DFT results

the reaction Zn(C2H5)Cl* → ZnCl* + C2H5* on Ni(111) by optB88-vdW//rev-vdW-DF2 (remark: the same calculation in rev-vdW-DF2 missed its lab check; only an estimate, as no saddle converged; a reactant or product has no intact minimum) -> ETS relative to the gas-phase reactant -1.17 eV
the reaction Al(C2H5)2(acac)* → Al(C2H5)2* + acac* on Al/Ir-terminated IrAl(110), acac: acetylacetonate by r2SCAN+rVV10//rev-vdW-DF2 (remark: the same calculation in rev-vdW-DF2 missed its lab check; the barrier may be far too high, as the path may not begin at the reactant's lowest pose) -> ETS relative to the gas-phase reactant -1.39 eV
MoO2Cl2(ads) → MoOCl2(ads) + O(ads) on Mo(110) at an O precoverage of 10.7 nm⁻², surface cell area 1.12 nm² by r2SCAN+rVV10//rev-vdW-DF2 (remark: the same calculation in rev-vdW-DF2 missed its lab check on clean surfaces' barriers; the layer has a lower arrangement that the search missed; the barrier may be far too high, as the path may not begin at the reactant's lowest pose; the layer rearranges into a higher form than its reference, and a lower one may exist) -> ETS relative to the gas-phase reactant -2.52 eV, TS energy shift, covered minus clean surface, gas-referenced 2.69 eV
reaction Ru(cymene)(chd)* → Ru(cyclo[C(C(CH3)2)CHCHC(CH3)CHCH])(chd)* + H* on Ru(0001) precovered with 3.8 NH per nm², 1.59 nm² cell, chd: 1,3-cyclohexadiene, cymene: p-cymene by optB88-vdW//rev-vdW-DF2 (remark: the same calculation in rev-vdW-DF2 missed its lab check on clean surfaces' barriers; the barrier may be too high, as the path starts above the reactants' lowest state; any barrier to entering the layer is left out) -> ETS relative to the gas-phase reactant -0.44 eV
bond scission of adsorbed SiH2Cl2 that gives SiHCl2* and H* on copper (111) by RPBE//rev-vdW-DF2 -> ETS relative to the gas-phase reactant 0.51 eV
Cl atom transfer from adsorbed SiCl2I2 to the Si-terminated TaSi2(10-12) surface, leaving SiClI2* by RPBE//rev-vdW-DF2 -> ETS relative to the gas-phase reactant 0.91 eV
*AlFI2 → *AlI2 + *F on the Al/Ni-terminated NiAl(110) facet by RPBE//rev-vdW-DF2 -> ETS relative to the gas-phase reactant -0.39 eV
SiF3N(CH3)2* → N(CH3)2* + SiF3* on TiSi2(021) (C49, Si-term., a < c < b) by RPBE//rev-vdW-DF2 (remark: DFT didn't follow the whole path) -> ETS relative to the gas-phase reactant 1.52 eV